First-principles data

When Hf2 Sb1 Sc1 [I-4, tetragonal] is calculated with r²SCAN, the density is 9.59 g/cm³, the energy above competing phases is 74 meV/atom, the cohesive energy is 5.35 eV/atom and the states at Fermi level is 0.79 per eV per atom.
When CaMg11Pd [C2/m] is calculated with r²SCAN, the calculated band gap is 0.00 eV.
When Al1 Ba2 Ge2 [Immm, orthorhombic] is calculated with r²SCAN, the shear modulus is 20 GPa and the Young's modulus is 50 GPa.
When the (110) surface of Sr8Sb4OF2 [I4/mmm] is calculated with r2SCAN+rVV10, the surface energy is 0.72 J/m2.
We ran r²SCAN on the (311) facet of N2 Zr5 [C2/c, monoclinic] and found that its work function is 3.32 eV.
We ran band alignment in G0W0 (on r2SCAN's bands) on the (0001) surface of 2H-MoSe2 [P63/mmc] and found that its ionisation energy by G0W0 is 5.63 eV, its electron affinity by G0W0 is 4.34 eV, its margin for making hydrogen at pH 7 by G0W0 is -0.31 eV, its margin for making oxygen at pH 7 by G0W0 is 0.37 eV and its limiting margin for splitting neutral water by G0W0 at the most stable face is -0.31 eV.
When the (011) facet of Hf2 Ni6 Pt1 [C2/m, monoclinic] (NSP calculation) is calculated with r²SCAN, the work function is 4.29 eV.
We ran the study of doping limits (r2SCAN, against HSE06's band edges) on K2 S3 Ti1 [C2/c, monoclinic] and found that its n-type doping limit below the conduction-band bottom is -0.23 eV.
We ran r²SCAN on Cu8Ge [I4/mmm] and found that its volume is 11.8 Å³/atom.
We ran the study of adsorption in HSE06 (starting from r2SCAN's structures) on the (100) surface of Ni2Ge3O8 [C2/m] and found that its adsorption energy of CO by HSE06 is -0.44 eV.
Measurements on LiYF4 (I41/a) find a band gap of 10.0 eV (scheelite). When LiYF4 [I41/a] is calculated with HSE06, the calculated band gap is 10.33 eV.
When the (001) surface of Sr2PdGa [Amm2] is calculated with r2SCAN+rVV10, the surface energy is 0.49 J/m2.